double perovskite BiLaSr2O6 by r2SCAN+rVV10 => ΔH_f -2.66 eV per atom
AgSbSe [Pnma] by r2SCANh => ΔH_f -0.16 eV per atom
Ni9Pt2Sb [P-3m1] by DFT-r2SCAN => ΔH_f -0.08 eV per atom
Ti4ZnN3 [P63/mmc] by DFT (LDA) => ΔH_f -1.71 eV per atom
PbZr3N [Cmcm] by DFT-r2SCAN => ΔH_f -1.01 eV per atom
Sb4Te3 [R-3m] by r2SCAN+D4 => ΔH_f -0.08 eV per atom
Ga11Co4Mn9 [C2/m] by DFT-r2SCAN => ΔH_f -0.14 eV per atom
Mo7CoCu16O32 [P1] by DFT-r2SCAN => ΔH_f -1.29 eV per atom
MgTiPt2 [P4/mmm] by DFT-r2SCAN => ΔH_f -0.97 eV per atom
Zr4GaSe8 [R-3m] by DFT-r2SCAN => ΔH_f -1.42 eV per atom
V16GaBi15O64 [I-4m2] by DFT-r2SCAN => ΔH_f -2.11 eV per atom
CuIrLa [Imma] by DFT-r2SCAN => ΔH_f -0.50 eV per atom
Bi3AsS6 [P21/m] by DFT-r2SCAN => ΔH_f -0.30 eV per atom
PbZrO4 [Cmmm] by r2SCAN+rVV10 => ΔH_f -2.37 eV per atom
RuMg31C48 [Cm] by DFT-r2SCAN => ΔH_f 0.14 eV per atom
Ti3ZrSb2 [I4mm] by DFT-r2SCAN => ΔH_f -0.61 eV per atom
SnGa32Ba7O56 [C2] by DFT-r2SCAN => ΔH_f -2.24 eV per atom
InAc4Te3 [Pm-3m] by r2SCAN+rVV10 => ΔH_f -1.51 eV per atom
CuSr [P63/mmc] by vdW-DF-cx => ΔH_f -0.09 eV per atom
SnTi12Pb7O32 [Cm] by HSE06+D3 => ΔH_f -2.55 eV per atom
NdTaO4 [C2/c] by DFT-r2SCAN => ΔH_f -3.50 eV per atom
Sc15Mg8BiO32 [R-3m] by r2SCAN0 => ΔH_f -3.48 eV per atom
InZnAsTe [Pca21] by DFT-r2SCAN => ΔH_f -0.47 eV per atom
CuHf4Si4 [C2/m] by r2SCAN+rVV10 => ΔH_f -0.81 eV per atom